Simulation summary

## L12 NiPt3 in Pm-3m
GGA-PBEsol results
remark: doubtful
mixing energy relative to Pt and Ni in the Fm-3m structure: -56.54 meV per atom

## CuAu-type NiPt
GGA-PBE results
remark: doubtful: the cell and its end members may not have kept one structure
mixing energy relative to Pt and Ni in the Fm-3m structure: -96.71 meV per atom